2×2 Ga adatom structure of clean GaN(000-1), reaction H2O(g) → OH* + H* (dissociative adsorption; OH goes to the Ga adatom and H to the N rest atom) at an adatom and the nearest rest atom (bare Ga and bare N), 1.05 nm² cell / r2SCAN+rVV10 / length of the newly formed O-Ga bond in the product 1.78 Å / length of the newly formed H-N bond in the product 1.02 Å